Computed values

[CCSD(T)//ωB97X-D3(BJ)] the gas-phase dissociative ionization e⁻ + GeCl2(OMe2) → GeCl2⁺ + Me2O + 2 e⁻ (remark: not checked against measurements): thermochemical threshold energy at 0 K = 10.86 eV
[B2GP-PLYP-D3(BJ)//ωB97X-D3(BJ)] gas-phase dissociative ionization e⁻ + Ru(CO)(tBu-dad) → Ru(CO) + tBu-dad⁺ + 2 e⁻, tBu-dad: 1,4-di-tert-butyl-1,4-diazabutadiene (remark: not checked against measurements; a ground state's spin is unsure): thermochemical threshold energy at 0 K = 11.58 eV
[B2GP-PLYP-D3(BJ)//ωB97X-D3(BJ)] gas-phase dissociative electron attachment e⁻ + Cu(nacnac)(NCMe) → Cu(NCMe) + nacnac⁻, NCMe: acetonitrile, nacnac: N,N'-dimethyl-2,4-pentanediiminato (remark: not checked against measurements): thermochemical threshold energy at 0 K = 2.64 eV
[r²SCAN-D4//ωB97X-D3(BJ)] gas-phase dissociative ionization e⁻ + La(OH)(OiPr)2 → La(OiPr)2 + OH⁺ + 2 e⁻ (remark: not checked against measurements): thermochemical threshold energy at 0 K = 17.93 eV
[ωB97M-V//ωB97X-D3(BJ)] the gas-phase dissociative electron attachment e⁻ + MoCl4(thf)2 → MoCl3(thf)2 + Cl⁻, thf: tetrahydrofuran (remark: not checked against measurements): thermochemical threshold energy at 0 K = -0.75 eV
[CCSD(T)//ωB97X-D3(BJ)] gas-phase dissociative electron attachment e⁻ + GeH3(NEt2) → GeH2(NEt2) + H⁻ (remark: not checked against measurements): thermochemical threshold energy at 0 K = 2.66 eV
[CCSD(T)//ωB97X-D3(BJ)] electron-attachment-induced fragmentation of an isolated Co(O₂CH)₂ molecule into isomerized Co(O₂CH)⁻ and O₂CH (remark: not checked against measurements): thermochemical threshold energy at 0 K = 3.88 eV
[PBE0-D3(BJ)//ωB97X-D3(BJ)] the gas-phase dissociative electron attachment e⁻ + Pt(OH)(dmap) → Pt(OH)⁻ + dmap, dmap: 1-dimethylamino-2-propoxo (remark: not checked against measurements): thermochemical threshold energy at 0 K = 2.21 eV
[CCSD(T)//ωB97X-D3(BJ)] the gas-phase dissociative electron attachment e⁻ + PhPO3H2 → C6H6O2P⁻ (SMILES O=[P](O)c1ccccc1) + OH, parent molecule: phenylphosphonic acid (remark: not checked against measurements): thermochemical threshold energy at 0 K = 2.94 eV
[CCSD(T)//ωB97X-D3(BJ)] gas-phase negative ion formation via e⁻ + CoI(CO)₃ → Co(CO)₃⁻ + I (remark: not checked against measurements; a large triples correction; a ground state's spin is unsure): thermochemical threshold energy at 0 K = 0.15 eV
[ωB97M-V//ωB97X-D3(BJ)] Cr(CO)₃(NH₃)⁻ formation through loss of neutral CO in DEA to gaseous Cr(CO)₄(NH₃) (remark: not checked against measurements; the double hybrid and the other functionals disagree): thermochemical threshold energy at 0 K = 0.93 eV
[ωB97M-V//ωB97X-D3(BJ)] gas-phase dissociative electron attachment e⁻ + Co(CO)2(NO)(SMe2) → Co(CO)(NO)(SMe2)⁻ + CO (remark: not checked against measurements; spin-contaminated): thermochemical threshold energy at 0 K = 0.56 eV
[ωB97M-V//ωB97X-D3(BJ)] gas-phase dissociative ionization e⁻ + ScCp2(SH) → ScCp2⁺ + SH + 2 e⁻ (remark: not checked against measurements): thermochemical threshold energy at 0 K = 8.97 eV
[ωB97M-V//ωB97X-D3(BJ)] gas-phase ion-pair formation e⁻ + RhCp(vtms)(CO) → RhCp(vtms)⁻ (rearranged) + CO⁺ + e⁻, vtms: vinyltrimethylsilane (remark: not checked against measurements): thermochemical threshold energy at 0 K = 14.72 eV
[r²SCAN-D4//ωB97X-D3(BJ)] gas-phase dissociative ionization e⁻ + Te(NH2)(OtBu) → Te(OtBu)⁺ + NH2 + 2 e⁻ (remark: not checked against measurements): thermochemical threshold energy at 0 K = 10.04 eV
[r²SCAN-D4//ωB97X-D3(BJ)] the gas-phase ion-pair formation e⁻ + TeMe(NHtBu) → Te(NHtBu)⁺ + CH3⁻ + e⁻ (remark: not checked against measurements; a ground state's spin is unsure): thermochemical threshold energy at 0 K = 9.46 eV
[B2GP-PLYP-D3(BJ)//ωB97X-D3(BJ)] gas-phase dissociative electron attachment e⁻ + SbCl2(NHtBu) → SbCl2 + NHtBu⁻ (remark: not checked against measurements): thermochemical threshold energy at 0 K = 2.02 eV
[r²SCAN-D4//ωB97X-D3(BJ)] gas-phase ion-pair formation e⁻ + Ti(NMe2)3(SMe) → Ti(NMe2)3⁺ + SMe⁻ + e⁻ (remark: not checked against measurements): thermochemical threshold energy at 0 K = 7.16 eV
[r²SCAN-D4//ωB97X-D3(BJ)] BH₂⁻ formation through loss of neutral NiPr₂ in DEA to gaseous BH₂(NiPr₂) (remark: not checked against measurements; a ground state's spin is unsure): thermochemical threshold energy at 0 K = 4.74 eV
[CCSD(T)//ωB97X-D3(BJ)] gas-phase dissociative electron attachment e⁻ + LaCl2(NEt2) → LaCl(NEt2) + Cl⁻ (remark: not checked against measurements): thermochemical threshold energy at 0 K = 1.77 eV
[PBE0-D3(BJ)//ωB97X-D3(BJ)] gas-phase dissociative ionization e⁻ + MnCp(CO)2(CNMe) → MnCp(CO)(CNMe) + CO⁺ + 2 e⁻, CNMe: methyl isocyanide (remark: the double hybrid and the other functionals disagree; a ground state's spin is unsure): thermochemical threshold energy at 0 K = 15.90 eV
[B2GP-PLYP-D3(BJ)//ωB97X-D3(BJ)] the gas-phase ion-pair formation e⁻ + P(NEt2)2(OH) → P(NEt2)2⁺ + OH⁻ + e⁻ (remark: not checked against measurements): thermochemical threshold energy at 0 K = 7.49 eV
[B2GP-PLYP-D3(BJ)//ωB97X-D3(BJ)] the gas-phase dissociative electron attachment e⁻ + PdCl2(tmeda) → PdCl(tmeda)⁻ (rearranged) + Cl, tmeda: tetramethylethylenediamine (remark: not checked against measurements): thermochemical threshold energy at 0 K = 2.29 eV
[CCSD(T)//ωB97X-D3(BJ)] gas-phase dissociative electron attachment e⁻ + HfH(NMe2)2 → Hf(NMe2)2 + H⁻ (remark: not checked against measurements): thermochemical threshold energy at 0 K = 2.10 eV